Simulation summary

We ran PET-OMat-S (machine-learned potential) on Ti5Ru in P6_3/mmc (remark: without LO-TO splitting) and found that its ω_max(Γ) is 362 cm^-1. When ScIrAu2 in P4/mmm is calculated with DFT (r2SCAN), the unit-cell edge length a is 3.973 Å and the c-axis lattice parameter is 4.207 Å. When tellurium incorporated on the selenium sublattice in Pt3Bi2Se2 in I2_13 (1 in every 8 substituted) is calculated with r2SCAN+SOC (remark: doubtful: it includes the strain energy of another functional's geometry), the substitutional energy is 0.3 eV. When the (100) surface of WRuNi2 in I4/mmm (5.4 Å thick) is calculated with optPBE-vdW, the density of states within about 0.2 eV of the Fermi energy is 1.444 states/eV per atom. We ran r2SCAN+SOC on antimony incorporated on the tin sublattice (10-fold site) in In3Au3PdSn2 in P3m1 (1 in every 8 substituted) and found that its density of states within about 0.4 eV of the Fermi energy is 0.350 states/eV per atom. When molybdenum incorporated on the scandium sublattice in Sc2AsS in R-3m (1 in every 14 substituted) is calculated with DFT (r2SCAN), the substitutional energy is 4.0 eV. When Sr2Cu2HfSe5 in C2/m is calculated with HISS+SOC, the calculated VBM–CBM gap is 1.0 eV. When Nb24Te7Br in Cmmm (long dopant–dopant distance) is calculated with PBEsol+DMFT, the max. long-lived d moment (PM state) is 0.103 Bohr magnetons and the largest instantaneous d-shell magnetic moment is 1.741 Bohr magnetons. When arsenic incorporated on the selenium sublattice (site 1 of 2) in Ga2SeS in Pmn2_1 (1 in every 8 substituted) is calculated with r2SCAN+D3(BJ), the substitutional energy is 1.7 eV. We ran DFT (r2SCAN) on CsRb3F8 in Immm (remark: doubtful: the average over energy may be far from the value at the Fermi level itself, and can even change the other way) and found that its density of states within about 0.4 eV of the Fermi energy is 0.796 states/eV per atom. When the (110) surface of MgHfIr2 in Fm-3m (4.5 Å thick) is calculated with DFT (r2SCAN), the average nearest-neighbor distance ⟨dNN⟩ is 2.633 Å, the film thickness (nucleus to nucleus) is 2.667 Å and the minimum interatomic distance is 2.589 Å. When bismuth incorporated on the germanium sublattice in BaSrGeSe4 in P2_1/m (1 in every 4 substituted) is calculated with hybrid DFT (HSE06) (remark: doubtful: it includes the strain energy of another functional's geometry), the substitutional energy is 1.9 eV. When Sr2HfBiO6 in P2_1/c is calculated with hybrid DFT (HSE06) (remark: doubtful: a missing or small moment may come from starting with too little spin, or none), the density of states within about 0.4 eV of the Fermi energy is 0.202 states/eV per atom. We ran HSE12s on the (11-20) surface of CuGeAsS in R3m (5.7 Å thick) (remark: doubtful: it includes the strain energy of another functional's geometry) and found that its surface formation energy is 0.7 J/m². We ran rVV10 on ZrVSe4 in P2/m and found that its magnetization M is 0.2 μ_B/atom. We ran MACE-MPA-0 (machine-learned potential) on Zn3Se2Te in I-4m2 and found that its average volume per atom is 26 A^3/atom.